First-principles data

Compound  Space group  System  Method  Remark  Result
aluminium antimonide (AlSb)  #216  under uniaxial tension along [110], all other stress components relaxed  r²SCAN  -  stored elastic energy at 1% elongation 0.8 meV per atom; stored elastic energy at 2.5% elongation 4.7 meV per atom; stored elastic energy at 5% elongation 18.1 meV per atom; stored elastic energy at 7.5% elongation 38.8 meV per atom; stored elastic energy at 10% elongation 65.7 meV per atom; stored elastic energy at 12.5% elongation 97.9 meV per atom
ruthenium metal (Ru)  #194  isotropic in-plane tensile strain, (112̄0) orientation, out-of-plane lattice spacing optimized  r²SCAN  past the first instability in r2SCAN  strain energy at 8% biaxial strain 310.9 meV per atom; strain energy at 10% biaxial strain 457.9 meV per atom; strain energy at 12% biaxial strain 619.2 meV per atom; strain energy at 14% biaxial strain 788.2 meV per atom; strain energy at 15% biaxial strain 873.3 meV per atom; strain energy at 16% biaxial strain 952.6 meV per atom
Ni2Al3  P-3m1  D513 structure, in tension along [2-1-10], other stresses relaxed  r²SCAN  -  stored elastic energy at 1% elongation 1.0 meV per atom; stored elastic energy at 2.5% elongation 6.0 meV per atom; stored elastic energy at 5% elongation 23.4 meV per atom; stored elastic energy at 7.5% elongation 50.8 meV per atom; stored elastic energy at 10% elongation 86.7 meV per atom; stored elastic energy at 12.5% elongation 129.2 meV per atom
tantalum monocarbide (TaC)  #225  under (111)[112̄] shear, all other stress components relaxed  r²SCAN  past the first instability in r2SCAN  E_strain at shear strain γ = 14% 166.8 meV per atom; E_strain at shear strain γ = 17.5% 252.3 meV per atom; E_strain at shear strain γ = 21% 349.7 meV per atom; E_strain at shear strain γ = 24.5% 454.1 meV per atom; E_strain at shear strain γ = 28% 563.7 meV per atom; E_strain at shear strain γ = 31.5% 680.1 meV per atom
niobium disilicide (NbSi₂)  #180  C40 crystal, shear plane (0001), shear direction [011̄0], cell otherwise free to relax  r²SCAN  -  E_strain at shear strain γ = 24.5% 314.7 meV per atom
indium(III) phosphide (InP)  #216  ordered alloy formed by replacing 1 out of every 8 P atoms with Sb, cell formula In₈P₇Sb, SG F4̄3m, charge 0, shear plane (111), shear direction [112̄], other σij = 0  r²SCAN  -  E_strain at shear strain γ = 21% 73.5 meV per atom; E_strain at shear strain γ = 24.5% 95.6 meV per atom; E_strain at shear strain γ = 28% 119.2 meV per atom; E_strain at shear strain γ = 29.8% 131.3 meV per atom; E_strain at shear strain γ = 31.5% 143.4 meV per atom; E_strain at shear strain γ = 33.2% 155.3 meV per atom
vanadium aluminium carbide (V₂AlC)  #194  MAX phase, (0001)[11̄00] shear, other stresses relaxed  r²SCAN  -  E_strain at shear strain γ = 1.4% 1.1 meV per atom; E_strain at shear strain γ = 3.5% 7.2 meV per atom; E_strain at shear strain γ = 7% 27.9 meV per atom; E_strain at shear strain γ = 8.8% 42.6 meV per atom; E_strain at shear strain γ = 10.5% 59.6 meV per atom; E_strain at shear strain γ = 12.2% 78.0 meV per atom
boron monoarsenide (BAs)  #216  compressed along the [111] axis, cell otherwise free to relax  r²SCAN  -  energy increase ΔE over the unstrained state at 0.8% compressive strain 0.9 meV per atom; energy increase ΔE over the unstrained state at 2% compressive strain 6.0 meV per atom; energy increase ΔE over the unstrained state at 4% compressive strain 24.9 meV per atom; energy increase ΔE over the unstrained state at 6% compressive strain 57.8 meV per atom; energy increase ΔE over the unstrained state at 8% compressive strain 105.7 meV per atom; energy increase ΔE over the unstrained state at 10% compressive strain 169.6 meV per atom
SiC  P63mc  wurtzite structure, in tension along [2-1-10], other stresses relaxed  r²SCAN  -  stored elastic energy at 30% elongation 812.7 meV per atom; stored elastic energy at 32.5% elongation 902.5 meV per atom; stored elastic energy at 35% elongation 989.9 meV per atom
titanium monoaluminide (TiAl)  #123  L1₀, uniaxial strain perpendicular to (001), in-plane lattice clamped  r²SCAN  run without spin, though a magnetic state lies lower at the highest stress  stored elastic energy at 1.2% elongation 1.4 meV per atom; stored elastic energy at 3% elongation 8.2 meV per atom
WC  P-6m2  WC-type structure, in uniaxial strain normal to (10-10), lateral lattice held  r²SCAN  -  stored elastic energy at 18% elongation 542.1 meV per atom; stored elastic energy at 21% elongation 688.6 meV per atom; stored elastic energy at 24% elongation 835.7 meV per atom; stored elastic energy at 27% elongation 977.3 meV per atom
tungsten(IV) selenide (WSe₂)  #194  2H, (0001)[11̄00] shear, all other stress components relaxed  r²SCAN+rVV10  -  E_strain at shear strain γ = 1.4% 0.2 meV per atom; E_strain at shear strain γ = 2.4% 0.6 meV per atom; E_strain at shear strain γ = 3% 0.9 meV per atom; E_strain at shear strain γ = 3.5% 1.2 meV per atom; E_strain at shear strain γ = 4.4% 1.7 meV per atom; E_strain at shear strain γ = 5.2% 2.4 meV per atom
gallium(III) arsenide (GaAs)  #216  ordered alloy formed by replacing 1 out of every 8 As atoms with Bi, cell formula Ga₈As₇Bi, SG F4̄3m, charge 0, shear plane (111), shear direction [112̄], other σij = 0  r²SCAN  -  E_strain at shear strain γ = 21% 91.4 meV per atom; E_strain at shear strain γ = 24.5% 117.9 meV per atom; E_strain at shear strain γ = 28% 145.6 meV per atom; E_strain at shear strain γ = 31.5% 173.5 meV per atom; E_strain at shear strain γ = 35% 200.8 meV per atom; E_strain at shear strain γ = 38.5% 227.8 meV per atom
CaO  Fm-3m  in tension along [110], other stresses relaxed  r²SCAN  -  stored elastic energy at 1% elongation 0.8 meV per atom; stored elastic energy at 2.5% elongation 5.1 meV per atom; stored elastic energy at 5% elongation 19.4 meV per atom; stored elastic energy at 7.5% elongation 41.8 meV per atom; stored elastic energy at 10% elongation 71.0 meV per atom; stored elastic energy at 12.5% elongation 105.9 meV per atom
nickel monoaluminide (NiAl)  #221  compressed along the [100] axis, cell otherwise free to relax  r²SCAN  past the first instability in r2SCAN  energy increase ΔE over the unstrained state at 10% compressive strain 67.2 meV per atom
table salt (NaCl)  #225  under uniaxial tension along [100], all other stress components relaxed  r²SCAN  -  stored elastic energy at 1% elongation 0.4 meV per atom; stored elastic energy at 2.5% elongation 2.3 meV per atom; stored elastic energy at 5% elongation 8.1 meV per atom; stored elastic energy at 7.5% elongation 16.1 meV per atom; stored elastic energy at 8.1% elongation 18.3 meV per atom; stored elastic energy at 8.8% elongation 20.7 meV per atom